crystal  symmetry  method  result
PdMg3Y3Ge2  P-62m  r²SCAN  imaginary part of the dielectric constant due to interband transitions at 3 eV 14; imaginary part of the dielectric constant due to interband transitions at 5 eV 6.9
Au4Sc3  I4/mmm  r²SCAN  volume dependence of the magnetic moment, ∂ln m/∂ln V -0.43; modulus of hydrostatic compression 108 GPa
Ba2Fe4AsP3  Amm2  r²SCAN  principal EFG component V_zz at the Fe site 2.64 ×10²¹ V/m²; Fe quadrupolar asymmetry parameter η_Q 0.89; principal EFG component V_zz at the As site -0.73 ×10²¹ V/m²; As quadrupolar asymmetry parameter η_Q 0.96; magnitude of e²qQ/h at the As site 5.49 MHz; position of the highest-frequency peak in the arsenic NQR spectrum 3.13 MHz
V2CTe2  R-3m  r²SCAN+rVV10  imaginary part of the dielectric constant due to interband transitions at 3 eV 18; imaginary part of the dielectric constant due to interband transitions at 5 eV 7.6
RhLi4SiO6  C2  r²SCAN  average volume of lithium atoms by Bader partitioning 2.8 Å3; average volume of rhodium atoms by Bader partitioning 10.8 Å3; average volume of silicon atoms by Bader partitioning 2.6 Å3; average volume of oxygen atoms by Bader partitioning 12.4 Å3
PuTl2SbTe4  P2/m  HSE06  calculated band-gap energy 0.52 eV
InTe  Fm-3m  r²SCAN+rVV10  occupied Te 5p band center relative to the Fermi level -3.36 eV
RhNb4C2  Cmcm  r²SCAN  ħω_p 3.15 eV; Fermi velocity v_F (rms) 3.27 ×10⁵ m/s; figure of merit ρ_0λ 17.5 ×10⁻¹⁶ Ω m²; minimum plasma energy ħω_p 2.38 eV; max. plasma freq. 3.97 eV; best-axis ρλ 12.0 ×10⁻¹⁶ Ω m²